Formula & System & Functional & Remark & Result \\
\hline
dangling bond on a Si atom with two Si-Ge bonds and one Si-O bond near the interface of a HfO₂/SiO₂ gate stack on Si₀.₇₅Ge₀.₂₅(001) pseudomorphically strained to Si & 0.4 Å into the Si0.75Ge0.25 from interface 4, the lower (001) face of Si0.75Ge0.25 against SiO2, total charge 0, reaction: Si-H + H2S → Si-SH + H2 & r²SCAN + harmonic transition-state theory & one path at one site in one model; only H's modes are counted; no tunnelling; not checked against measurements & KIE (kH/kD) of the forward reaction at 125 °C 2.2; KIE (kH/kD) of the forward reaction at 400 °C 1.6 \\
a Ge dangling bond (backed by three Ge) near the interface of GeO2 on Ge(001) & 1.5 Å into the Ge from interface 2, total charge 0, reaction: Ge-H + H′2 → Ge-H′ + HH′ & r²SCAN + harmonic transition-state theory & one path at one site in one model; only H's modes are counted; no tunnelling; not checked against measurements & KIE (kH/kD) of the forward reaction at 125 °C 2.5; KIE (kH/kD) of the forward reaction at 400 °C 2.3; factor by which the reverse reaction is faster with hydrogen than with deuterium at 125 °C 2.6; factor by which the reverse reaction is faster with hydrogen than with deuterium at 400 °C 2.3 \\
regular Hf-O bond near the Hf₀.₅Zr₀.₅O₂(100) (orthorhombic)/Al₂O₃ (amorphous) interface & 0.0 Å into the amorphous Al2O3 from interface 1, total charge 0, reaction: among the atoms of Hf-O + H2O, a step that breaks Al-O, Al-O, Al-O and O-H and forms Zr-O, Hf-O, Al-O, Al-O, Al-O and O-H & r²SCAN + harmonic transition-state theory & one path at one site in one model; a more direct path may be much lower; only H's modes are counted, with one too many at the saddle; no tunnelling; not checked against measurements & KIE (kH/kD) of the forward reaction at 125 °C 1.1; KIE (kH/kD) of the forward reaction at 400 °C 1.0; factor by which the reverse reaction is faster with hydrogen than with deuterium at 125 °C 1.0; factor by which the reverse reaction is faster with hydrogen than with deuterium at 400 °C 1.0 \\
model 3 of the (Si2O)≡Si• dangling bond near the Si(001)/SiO₂ interface & 0.7 Å into the Si from interface 2, total charge -1, reaction: Si-H + H in a bond of the channel → bare Si + H2 & r²SCAN + harmonic transition-state theory & one path at one site in one model; the bonds that change differ from those named; more than one step, with one saddle converged; only H's modes are counted; no tunnelling; the same calculation in HSE06 missed its lab check & KIE (kH/kD) of the forward reaction at 125 °C 3.3; KIE (kH/kD) of the forward reaction at 400 °C 2.1 \\
O dangling bond backed by one Al near the amorphous Al₂O₃/monolayer MoS₂ interface & 0.9 Å into the amorphous Al2O3 from interface 2, total charge 0, reaction: O-H → bare O + H on a nearby anion & r²SCAN+rVV10 + harmonic transition-state theory & one path at one site in one model; a route with other bond changes is lower; only H's modes are counted; no tunnelling; not checked against measurements & KIE (kH/kD) of the forward reaction at 125 °C 3.6; KIE (kH/kD) of the forward reaction at 400 °C 2.4; factor by which the reverse reaction is faster with hydrogen than with deuterium at 125 °C 1.5; factor by which the reverse reaction is faster with hydrogen than with deuterium at 400 °C 1.4 \\
Si DB with three C nearest neighbours near the interface of SiO₂/4H-SiC, polar faces & 0.8 Å into the 4H-SiC from interface 1, the Si face, (0001), of 4H-SiC against SiO2, total charge 0, reaction: Si-H + H′2 → Si-H′ + HH′ & r²SCAN + harmonic transition-state theory & one path at one site in one model; an end point may not be fully relaxed; the reactants have a lower arrangement; only H's modes are counted; no tunnelling; the same calculation in HSE06 missed its lab check & KIE (kH/kD) of the forward reaction at 125 °C 2.4; KIE (kH/kD) of the forward reaction at 400 °C 2.0 \\
dangling-bond center P2O≡In• near the interface between HfO₂ and an In-terminated InP(001) substrate & 0.9 Å into the InP from interface 2, the lower cation-terminated (001) face of InP against HfO2, total charge 0, reaction: In-H → bare In + H in a nearby bond & r²SCAN + harmonic transition-state theory & one path at one site in one model; the bonds that change differ from those named; only H's modes are counted; no tunnelling; not checked against measurements & KIE (kH/kD) of the forward reaction at 125 °C 1.6; KIE (kH/kD) of the forward reaction at 400 °C 1.5 \\
threefold-coordinated N with a dangling bond (bonded to two Si and one Ga) near Si₃N₄/Al₀.₂₅Ga₀.₇₅N interfaces on polar Al₀.₂₅Ga₀.₇₅N faces & 1.4 Å into the amorphous Si3N4 from interface 1, the metal face, (0001), of Al0.25Ga0.75N against Si3N4, total charge 0, reaction: N-H + H′2 → N-H′ + HH′ & r²SCAN + harmonic transition-state theory & one path at one site in one model; more than one step, with one saddle converged; only H's modes are counted; no tunnelling; not checked against measurements & KIE (kH/kD) of the forward reaction at 125 °C 4.7; KIE (kH/kD) of the forward reaction at 400 °C 3.1; factor by which the reverse reaction is faster with hydrogen than with deuterium at 125 °C 4.7; factor by which the reverse reaction is faster with hydrogen than with deuterium at 400 °C 3.1 \\